Simulation summary

Task: estimate the optB88-vdW//rev-vdW-DF2 result for BN(C(CH$_{3}$)(NCH$_{3}$))(CH$_{3}$)* → Me-amd* + B* on Ru(10$\bar{1}$1) (Me-amd: N,N'-dimethylacetamidinate) (remark: not checked against measurements).
Answer: reaction energy relative to isolated adsorbed species, without coadsorbate interactions 0.07 eV